GGA-PBEsol gives mercury on the gallium site (Hg_Ga) in a sheet of ordered Al0.5Ga0.5Cl3 (substitution level 1/4) a cell length a of 6.059 angstrom, an out-of-plane distance between the outermost atoms of 2.821 angstrom, a ⟨d⟩ from the doped site to its 6 NNs of 2.585 angstrom and a relative change in area per atom of 2.553 %.

WC predicts that monoclinic VHf3O8 (Cm, No. 8) has a magnetic moment per atom of 0.08 μB per atom.

GGA-PBE gives cubic BaSnO3 (Pm-3m) a bulk modulus B of 135 GPa. In the lab, it shows a bulk modulus of 146 GPa (cubic, ceramic).

optB88-vdW gives a (001)-oriented film of KI (thickness ~11 Å, Na replacing the outermost K atoms) a conduction band minimum below the vacuum level of 2.52 eV.

GGA-PBEsol predicts that gallium on the antimony site (Ga_Sb) in cubic Ti4Sb3 (I-43d, No. 220) (substitution level 1/12) has an energy of substitution of 0.23 eV.

GGA-PBE gives the (11-20) surface of GeMg2Se3 (P-3m1) (5.9 Å film) an average nearest-neighbor distance of 2.694 angstrom, a z_max − z_min of the slab's atomic positions of 4.018 angstrom and a min. internuclear distance of 2.657 angstrom.

LDA gives the (100) surface of D022 TiAl3 (I4/mmm) (3.8 Å film) an average nearest-neighbor distance of 2.660 angstrom, a z_max − z_min of the slab's atomic positions of 2.013 angstrom and a min. internuclear distance of 2.640 angstrom.

rSCAN predicts that cubic ordered Al0.25Ga0.75As (Pm-3m, No. 221) has a N(E) within ~0.4 eV of EF of 0.484 states/eV per atom.